Simulation summary

crystal  system  functional  remark  point-charge polarization with formal ionic charges [μC/cm2]
anatase TiO2:Be,Ta (1 Be and 2 Ta at Ti sites, 16-formula-unit cell)  minimum-energy configuration among those examined, symmetry P1, at zero applied stress, ideal anatase axes ordered a ≤ b  DFT (PBEsol)  not checked against measurements; the cell is polar, so this may be a frozen ferroelectric's response; includes local shifts around the defects  6.0
perovskite KNbO3  (001) film at +1% biaxial strain, space group Amm2, pseudocubic axes a ≤ b  DFT (PBEsol)  not checked against measurements; the cell is polar, so this may be a frozen ferroelectric's response  27.1
rutile TiO2 with 2 Er for Ti and 1 O vacancy in 16 formula units  lowest arrangement found, stress-free, space group P1, the ideal rutile cell's axes a ≤ b  DFT (PBEsol)  not checked against measurements; the rutile cell can't hold a distortion that may lower it; the cell is polar, so this may be a frozen ferroelectric's response; undoped rutile TiO2 comes out much too soft; includes local shifts around the defects  12.6
anatase TiO2 with 1 La for Ti and 1 F for O in 8 formula units  lowest arrangement found, stress-free, space group Cm, the ideal anatase cell's axes a ≤ b  DFT-LDA  not checked against measurements; functionals give different space groups; the cell is polar, so this may be a frozen ferroelectric's response; includes local shifts around the defects  7.7
rutile TiO2 with 1 Be for Ti and 1 W for Ti in 8 formula units  lowest arrangement found, stress-free, space group P1, the ideal rutile cell's axes a ≤ b  r²SCAN+rVV10  not checked against measurements; the rutile cell is partly reconstructed; the cell is polar, so this may be a frozen ferroelectric's response; undoped rutile TiO2 comes out much too soft; includes local shifts around the defects  20.8
perovskite CaTiO3 with 1 Mg for Ti and 2 La for Ca in 8 formula units  lowest arrangement found, stress-free, space group P1, pseudocubic axes a ≤ b ≤ c  DFT-LDA  not checked against measurements; the perovskite cell's tilts and polarity may come from its cation order; functionals disagree on how polar it is; the cell is polar, so this may be a frozen ferroelectric's response; includes local shifts around the defects  4.2
perovskite BaTiO3 with 2 Sn for Ti in 8 formula units  one quasi-random cell, stress-free, space group Cm, pseudocubic axes a ≤ b ≤ c  DFT-LDA  not checked against measurements; the cell is polar, so this may be a frozen ferroelectric's response; includes local shifts around the defects  15.3
Ca-substituted perovskite SrTiO3 (4 Ca on Sr sites per 8 formula units)  one special quasirandom structure, (001) film biaxially strained by 0%, Pm phase, pseudocubic a ≤ b  DFT (PBEsol)  not checked against measurements; the perovskite cell's tilts and polarity may come from its cation order; for one orientation of the dopants; the cell is polar, so this may be a frozen ferroelectric's response; omits the quantum motion that keeps real SrTiO3 non-polar; includes local shifts around the defects  26.2
Zr-substituted perovskite SrTiO3 (6 Zr on Ti sites per 8 formula units)  SQS, no configurational averaging, zero stress, space group: P21, pseudocubic axes: a ≤ b ≤ c  DFT-LDA  not checked against measurements; the cell is polar, so this may be a frozen ferroelectric's response; omits the quantum motion that keeps real SrTiO3 non-polar; includes local shifts around the defects  5.8
rutile-structured TiO2  (100) film strained 25% of the way to the lattice of WO2, space group Pnnm, the ideal rutile cell's axes  DFT-LDA  not checked against measurements; undoped rutile TiO2 comes out much too soft  0.0
Ca-substituted perovskite BaTiO3 (1 Ca on Ba sites per 8 formula units)  stress-free, space group Cm, pseudocubic axes a ≤ b ≤ c  DFT-LDA  not checked against measurements; functionals give different space groups; the cell is polar, so this may be a frozen ferroelectric's response; includes local shifts around the defects  20.5
rutile TiO2 with 2 Ti replaced by Ta and 2 O by N in a supercell of 8 formula units  most stable ordering identified (P1), optimized at zero stress, undistorted rutile axes labeled so that a ≤ b  DFT (PBEsol)  not checked against measurements; the cell is polar, so this may be a frozen ferroelectric's response; undoped rutile TiO2 comes out much too soft; includes local shifts around the defects  10.7